According to r2SCAN+rVV10, antipolar orthorhombic (Pbca) ZrO2 with La on 3.12% of the cation sites, Al on 3.12% of the cation sites and compensating vacancies on 1.56% of the O sites (stress-free, one quasi-random Zr30LaAlO63 cell) has a V/N_cation of 33.64 Å³. According to optB88-vdW//rev-vdW-DF2, the reaction CoH(PF3)4(g) + AlI3(g) → CoAl(s) + 4 PF3(g) + 1/2 H2(g) + 3/2 I2(g) (remark: this method missed its lab check, putting depositions too far uphill) has an electronic energy of reaction of 3.70 eV, a ΔrG at 200 °C, pi = 1 bar for every gas of 0.62 eV, a ΔrG at 300 °C, pi = 1 bar for every gas of 0.03 eV and a ΔrG at 400 °C, pi = 1 bar for every gas of -0.54 eV.